First-principles data

Formula & Symmetry & Method & Remark & Highest phonon wavenumber at q = 0 (without LO–TO splitting) [cm^-1] \\
\hline
SeS & P212121 & r²SCAN+rVV10 & without LO-TO splitting & 393 \\